Computed values

| Compound | Symmetry | System | Theory | Remark | Result |
|---|---|---|---|---|---|
| Pt2 S2 Se1 Te1 | P1 | - | HSE06+D3(BJ) | - | density of states within about 0.4 eV of the Fermi level 0.142 states/eV per atom |
| Mo1 S7 Se1 Ta3 | R3m | neutral interstitial N atom (Nᵢ), periodic cell with 36 atoms | DFT (LDA) | - | density of states within about 0.4 eV of the Fermi level 0.384 states/eV per atom |
| Ga1 Hf4 N2 Zn1 | P6̄m2 | neutral Hf-site vacancy (VHf) (site 2 of 2), periodic cell with 32 atoms | vdW-DF3-opt1 | - | density of states within about 0.4 eV of the Fermi level 0.390 states/eV per atom |
| Ba3 Ga2 Si2 | C2/m | - | DFT-r2SCAN | - | density of states within about 0.4 eV of the Fermi level 0.403 states/eV per atom |
| Ca1 O4 Ti2 | Cmcm | - | OFR2 | - | density of states within about 0.4 eV of the Fermi level 0.423 states/eV per atom |
| Cu4 In1 Pd1 | F4̄3m | Mg atom occupying an In lattice site (MgIn), site fraction 1/4 | r2SCAN+SOC | - | density of states within about 0.4 eV of the Fermi level 0.346 states/eV per atom |
| In4NP2As | Pmm2 | C substituting for N, 1 in 4 | BLYP | - | density of states within about 0.4 eV of the Fermi level 0.178 states/eV per atom |
| C1 Ge4 Sn3 | P3m1 | neutral Sn-site vacancy (VSn) (site 1 of 3), periodic cell with 32 atoms | MS2 | - | density of states within about 0.4 eV of the Fermi level 0.209 states/eV per atom |
| Y5ScGa2O2 | Amm2 | - | TASK | - | density of states within about 0.4 eV of the Fermi level 0.559 states/eV per atom |
| Au1 La1 Si1 | Cmcm | - | rVV10 | - | density of states within about 0.4 eV of the Fermi level 0.576 states/eV per atom |
| Ag2 Cu4 F1 O7 | C2 | distant pair | PBEsol+D3(BJ) | - | density of states within about 0.4 eV of the Fermi level 0.487 states/eV per atom |
| Cu1 La3 | Pnma | - | DFT-HSE06 | - | density of states within about 0.4 eV of the Fermi level 0.963 states/eV per atom; shear modulus (Hill average) 8.41 GPa; Young's modulus (Hill average) 23.22 GPa; Poisson's ratio (Hill average) 0.380 |
| Au4In2Sb | P21/m | neutral Au vacancy (7-fold site), 28-atom cell | DFT-PBEsol | - | density of states within about 0.4 eV of the Fermi level 0.407 states/eV per atom |
| Hf1 Mg2 Rh4 Zr1 | P4/mmm | neutral Rh-site vacancy (VRh), periodic cell with 32 atoms | DFT-r2SCAN | - | density of states within about 0.4 eV of the Fermi level 0.379 states/eV per atom |
| Ir3 Ru1 | P4/mmm | neutral Ir-site vacancy (VIr) (next to 12 Ir), periodic cell with 32 atoms | DFT-HSE06 | - | density of states within about 0.4 eV of the Fermi level 0.715 states/eV per atom |
| LiNb2O4 | Pnnm | neutral Nb vacancy, 28-atom cell | DFT-PBEsol | - | density of states within about 0.4 eV of the Fermi level 0.343 states/eV per atom |
| Hf1 N5 Nb1 Zr3 | I4mm | - | r2SCAN+D3(BJ)+SOC | - | density of states within about 0.4 eV of the Fermi level 0.344 states/eV per atom |
| trigonal barium disilicide | - | neutral interstitial C atom (Cᵢ), periodic cell with 27 atoms | DFT-r2SCAN | - | density of states within about 0.4 eV of the Fermi level 0.337 states/eV per atom |
| As2 Co1 Zr6 | P31m | neutral interstitial B atom (Bᵢ), periodic cell with 27 atoms | DFT-r2SCAN | - | density of states within about 0.4 eV of the Fermi level 0.662 states/eV per atom |
| tantalum disulfide | - | ultrathin sheet | DFT-r2SCAN | - | density of states within about 0.4 eV of the Fermi level 0.446 states/eV per atom |
| ordered Sn₀.₄Si₀.₁Ge₀.₅ | Cm | neutral antisite Si on the Sn sublattice (SiSn) (site 2 of 4), periodic cell with 30 atoms | revTPSS | - | density of states within about 0.4 eV of the Fermi level 0.093 states/eV per atom |
| CaF2-type platinum dialuminide | - | substitutional Bi on the Al site, 1 in every 16 substituted | vdW-DF-C09 | - | density of states within about 0.4 eV of the Fermi level 0.384 states/eV per atom |
| As6 P9 S3 Sc17 Zr1 | P1 | - | DFT-PBEsol | - | density of states within about 0.4 eV of the Fermi level 0.242 states/eV per atom |
| Al3 La1 Mn1 | Pm3̄m | neutral interstitial N atom (Nᵢ), periodic cell with 40 atoms | r2SCAN+SOC | - | density of states within about 0.4 eV of the Fermi level 0.312 states/eV per atom |
| Pt2Al3 | P-3m1 | In substituting for Pt, 8.33% In | vdW-DF2 | - | density of states within about 0.4 eV of the Fermi level 0.187 states/eV per atom |
| Cu2C3S3 | P-1 | Ga substituting for C (site 1 of 3), 1 in 12 | HSE12s | - | density of states within about 0.4 eV of the Fermi level 0.179 states/eV per atom |
| Ag1 Ba5 | P4/mmm | - | DFT-r2SCAN | - | density of states within about 0.4 eV of the Fermi level 1.351 states/eV per atom |
| Ti3NbRu3Co | Amm2 | - | DFT-r2SCAN | - | density of states within about 0.4 eV of the Fermi level 0.454 states/eV per atom; spin polarisation near the Fermi level 32.45 %; largest spin moment on one atom 1.624 μB |
| Cu2 Ge1 La2 Sn1 | P6̄m2 | As atom occupying a Ge lattice site (AsGe), site fraction 1/4 | HISS | - | density of states within about 0.4 eV of the Fermi level 0.391 states/eV per atom |
| Ir | C2/m | - | DFT-r2SCAN | - | density of states within about 0.4 eV of the Fermi level 1.000 states/eV per atom |
| O6 Ti3 V1 | R3 | - | DFT-r2SCAN | - | density of states within about 0.4 eV of the Fermi level 0.380 states/eV per atom; spin polarisation near the Fermi level -57.41 %; largest spin moment on one atom 2.157 μB; energy of mixing from V2O3 and Ti2O3 in the R-3c structure -43.55 meV/atom |
| Cu4 Pt1 Ta1 | F4̄3m | Ni atom occupying a Cu lattice site (NiCu), 25% Ni doping | DFT-r2SCAN | doubtful: the average over energy may be far from the value at the Fermi level itself, and can even change the other way | density of states within about 0.4 eV of the Fermi level 0.463 states/eV per atom |